DFT results

Q: What does DFT-PBEsol give for CoCu (P-6m2)?
A: The bulk modulus is 195 GPa.

Task: estimate the GFN1-xTB (tight binding) result for PtPdCo6Si8 (R3, No. 146).
Answer: bulk modulus 157 GPa

Task: estimate the PET-OMat-S (machine-learned potential) result for PbSn2In3Na2 (Pmmm, No. 47).
Answer: bulk modulus 33 GPa

Q: What does DFT-PBE give for BaAl2TiO6 (R-3)?
A: The bulk modulus is 109 GPa.

Task: estimate the DFT-PBE result for Ag3CuSO (R3m, No. 160).
Answer: bulk modulus 58 GPa

Task: estimate the DFT-PBE result for In2Sc2YN5 (C2/m, No. 12).
Answer: bulk modulus 170 GPa

Q: What does DFT-PBE give for Ga2AlAs2Sb (P3m1)?
A: The bulk modulus is 57 GPa.

Task: estimate the PET-MAD-S 1.6 (machine-learned potential) result for WVTiN3 (Amm2, No. 38).
Answer: bulk modulus 306 GPa

Q: What does DFT (r2SCAN) give for RuCo3Al4 (Im-3m, No. 229)?
A: The bulk modulus is 204 GPa.

Q: What does PET-OMat-S (machine-learned potential) give for In2Al4P3As3 (Cm, No. 8)?
A: The bulk modulus is 67 GPa.

Task: estimate the PET-OMAD-S+D3(BJ) (machine-learned potential) result for AlIn2PAs2 (Cm, No. 8).
Answer: bulk modulus 67 GPa

Task: estimate the rigid-ion Morse (force field) result for TiZrSrBaO6 (Pmmm, No. 47).
Answer: bulk modulus 172 GPa

Q: What does PET-OMat-S (machine-learned potential) give for WHfN2 (P-6m2, No. 187)?
A: The bulk modulus is 307 GPa.

Q: What does PET-OMAD-S (machine-learned potential) give for Hf2Zr2C3N (I4/mmm, No. 139)?
A: The bulk modulus is 228 GPa.

Task: estimate the SevenNet-0 (machine-learned potential) result for NiCoTiSi6 (I4mm, No. 107).
Answer: bulk modulus 155 GPa

Task: estimate the PET-OMAD-S (machine-learned potential) result for Li3InGa (R3m).
Answer: bulk modulus 35 GPa

Task: estimate the DFT-PBE result for Si4SnGe3 (Fmm2).
Answer: bulk modulus 68 GPa

Task: estimate the MACE-MPA-0 (machine-learned potential) result for Y3LuO6 (Cm).
Answer: bulk modulus 148 GPa

Task: estimate the SevenNet-0+D3(BJ) (machine-learned potential) result for GaTlSSe (P3m1, No. 156).
Answer: bulk modulus 37 GPa

Task: estimate the PBE+D3(BJ) result for Cd4TeSe3 (P-43m, No. 215).
Answer: bulk modulus 46 GPa

Q: What does DFT-PBEsol give for SnMg4GeSi2N8 (P1, No. 1)?
A: The bulk modulus is 157 GPa.

Q: What does rigid-ion Morse (force field) give for TiMg2GeO6 (R3, No. 146)?
A: The bulk modulus is 176 GPa.

Task: estimate the PBE+D3(BJ) result for CdZnCl4 (C2/m).
Answer: bulk modulus 24 GPa

Task: estimate the PET-OMat-S+D3(BJ) (machine-learned potential) result for Sr4Se3S (Pm-3m).
Answer: bulk modulus 46 GPa

Task: estimate the DFT-PBE result for CuNbZrLi (Pmm2, No. 25).
Answer: bulk modulus 94 GPa

Task: estimate the SevenNet-0 (machine-learned potential) result for GaAgKCsF6 (F-43m, No. 216).
Answer: bulk modulus 44 GPa

Task: estimate the PET-MAD-S 1.6 (machine-learned potential) result for Ti3NbC4 (R-3m, No. 166).
Answer: bulk modulus 247 GPa

Task: estimate the DFT-PBE result for AlGa3As4 (Pm-3m).
Answer: bulk modulus 76 GPa

Task: estimate the SevenNet-0+D3(BJ) (machine-learned potential) result for Cd3Zn2MgO6 (C2, No. 5).
Answer: bulk modulus 115 GPa

Q: What does PET-MAD-S 1.6 (machine-learned potential) give for Sn4CuAu3 (C2/m, No. 12)?
A: The bulk modulus is 80 GPa.

Task: estimate the PET-OMat-S (machine-learned potential) result for InK6As3 (P2_1/m, No. 11).
Answer: bulk modulus 12 GPa

Q: What does PET-MAD-S 1.6+D3(BJ) (machine-learned potential) give for TiHfN2Cl2 (P2_1/m, No. 11)?
A: The bulk modulus is 47 GPa.